Calculated properties

Mg2Cd2Zn2SO5 (C2, no. 5)
functional: PBEsol
remark: doubtful
static k value: 10.1

Nb2WRuC4 (P3m1, no. 156)
functional: PET-OMat-S (machine-learned potential)
compression modulus: 301 GPa

KAgSnF6 (P312, no. 149)
functional: SevenNet-0+D3(BJ) (machine-learned potential)
remark: without LO-TO splitting
highest-frequency Γ mode without LO–TO splitting: 515 cm⁻¹

La4Se3SCl4 (Pm, no. 6), (001)-plane biaxial strain: +2.4%, cell clamped out of plane
functional: PET-OMat-S (machine-learned potential)
strain energy per atom: 10.74 meV atom⁻¹
average in-plane stress (tensile positive): 2.603 GPa

ZrNbV4 (F-43m, no. 216)
functional: MS2
calculated band gap Eg: 0.00 eV

Ca2Ir2GaSi (P4mm, no. 99)
functional: HSE06
calculated band gap Eg: 0.00 eV

MoSe3 (P6_322, no. 182)
functional: LDA
density of states within about 0.2 eV of the Fermi energy: 0.753 states/eV per atom

Li2TlPO4 (I-42m, no. 121), under uniaxial strain of -1.5% in the [100] direction
functional: HSE06
c-axis lattice parameter: 7.290 Å
mass density: 5.150 g/cc
mean nearest-neighbour (NN) spacing: 1.827 Å
shortest O–neighbor distance in the first coordination shell: 1.549 Å
longest O bond length in the first coordination shell: 1.549 Å
avg. transverse strain εT: 0.710 %

AgSnGaF6 (P3, no. 143), (0001)-plane biaxial strain: +3%, cell clamped out of plane
functional: r2SCAN
strain energy per atom: 8.358 meV atom⁻¹
average in-plane stress (tensile positive): 3.043 GPa

Na2H2ClF3 (Pm), +3% biaxial strain in the (001) plane
functional: PBEsol
cell volume per atom: 15.0 Å3/atom

W3Rh5 (Amm2, no. 38)
functional: r2SCAN
mass density: 15.42 g/cc
mean nearest-neighbour (NN) spacing: 2.696 Å
cell parameter a: 4.390 Å
cell parameter along the b axis: 5.465 Å
c-axis lattice parameter: 9.568 Å
average of the 12 shortest interatomic distances from the W site: 2.730 Å

K3AlP2 (Ibam, no. 72), under biaxial strain of +2.4% in the (001) plane
functional: PBEsol
strain energy per atom: 4.484 meV atom⁻¹
average in-plane stress (tensile positive): 1.012 GPa